Computed values

- SrCa3Cu2Sb2 (P-4m2): LDA mixing enthalpy with respect to Fm-3m Sr2CuSb and Fm-3m Ca2CuSb 8.599 meV per atom